{"compound": "GaN", "system": "Mg(Ga)-Mn(Ga) associate, charge +1, spin 1, about Cs symmetry, nucleus: Mn with 4 N at 1.76 to 1.82 Å, part of the defect and with the most spin", "method": "HSE06", "remark": "transition-metal guests' couplings missed their lab check; the orbital term is left out, and may be large", "manganese-55 hyperfine tensor eigenvalue closest to zero [MHz]": -49.6, "intermediate-magnitude principal value of the ⁵⁵Mn hyperfine tensor [MHz]": -72.5, "strongest principal component of the manganese-55 hyperfine interaction [MHz]": -95.1, "contact hyperfine coupling of manganese-55 arising from core spin polarization [MHz]": -272}